DFT results

According to LDA, InGaCrAlO6 (R3) has a magnetization M of 0.30 μ_B/atom.